At the level of a mean-field microkinetic model on optB88-vdW//rev-vdW-DF2 (worse than guessing on published processes), thermal ALD of copper on Cu(111) from Cu(1-dimethylamino-2-propoxide)2 with N2O as co-reactant (doses: 10 Pa for 2 s then 100 Pa for 10 s, with 5 s purges, dmap: 1-dimethylamino-2-propoxide) (remark: this model missed its lab check; deposition by the precursor itself is probably false at low temperatures; the precursor already loosens a ligand as it lands; the model has no sink for the precursor's carbon, so any that stays limits growth; saturation is unsure, as dense layers rebuild the surface; unlimited, CVD-like growth from an endless supply of gas, with solid C favoured) shows a net Cu growth per cycle (100 °C) of 0.47 atoms/nm² and a net Cu growth per cycle (400 °C) of 120000 atoms/nm².
According to HISS, the point defect V_Be in wurtzite BeO (space group P6_3mc) (M_tot = 2 μ_B at q = 0, M_tot = 1 μ_B at q = -1) (remark: this method missed its lab check) has a transition level above valence band (0/-1) of 2.32 eV and a transition level below conduction band (0/-1) of 8.53 eV.